- Si(100)-(2×1) with one OH and one H coadsorbed on each dimer in a non-alternating arrangement along the row, intact adsorbed HexSH, at a coverage of 0.85/nm²: r²SCAN on r²SCAN+rVV10 geometries (remark: the surface is metastable, as it has a lower form) shift of the vacuum level by the adsorbate (relative to the adsorbate-free surface) -0.05 eV
- hydroxylated α-Al₂O₃(0001) (15.3 bridging OH/nm²), intact adsorbed Ga(NMe2)3, at a coverage of 0.73/nm²: r²SCAN on r²SCAN+rVV10 geometries shift of the vacuum level by the adsorbate (relative to the adsorbate-free surface) 0.29 eV
- hydroxylated monoclinic (1̄11) HfO₂ with surface densities of 2.3 × 10¹⁴ cm⁻² terminal OH, 2.3 × 10¹⁴ cm⁻² bridging OH and 2.3 × 10¹⁴ cm⁻² H₂O, intact adsorbed HfCl4, at a coverage of 0.76/nm²: r²SCAN on r²SCAN+rVV10 geometries (remark: a bond of the surface opens) shift of the vacuum level by the adsorbate (relative to the adsorbate-free surface) 0.98 eV
- bare anatase TiO2(101), adsorbed atomic O, coverage 0.86 per nm²: r²SCAN on r²SCAN+rVV10 geometries shift of the vacuum level by the adsorbate (relative to the adsorbate-free surface) -0.04 eV
- α-cristobalite-type SiO₂(101) with a surface NH₂ concentration of 4.9 × 10¹⁸ m⁻², adsorbed product of the step N-H* + Zr(NMe2)4 → N-Zr(NMe2)3* + HNMe2, at a coverage of 0.61/nm²: r²SCAN on r²SCAN+rVV10 geometries (remark: one of several forms of this termination; the surface is metastable, as it has a lower form; the product may have lower forms) shift of the vacuum level by the adsorbate (relative to the adsorbate-free surface) 0.34 eV
- InAs(110) (clean surface), adsorbed product of the step ZnEt2 → ZnEt* + Et*, at a coverage of 0.64/nm²: r²SCAN on r²SCAN+rVV10 geometries (remark: the product may have lower forms) shift of the vacuum level by the adsorbate (relative to the adsorbate-free surface) -0.26 eV
- clean (100) surface of germanium with p(2×2) ordering of buckled dimers, adsorbed product of the step MgCp2 → Mg(C5H5)* + C5H5*, at a coverage of 0.78/nm²: r²SCAN on r²SCAN+rVV10 geometries (remark: the product may have lower forms) shift of the vacuum level by the adsorbate (relative to the adsorbate-free surface) -0.26 eV
- bixbyite In₂O₃ exposing an adsorbate-free (111) plane, intact adsorbed HCOOH, at a coverage of 0.56/nm²: r²SCAN on r²SCAN+rVV10 geometries (remark: at best metastable, as a reacted form is lower; a bond of the surface opens) shift of the vacuum level by the adsorbate (relative to the adsorbate-free surface) 0.14 eV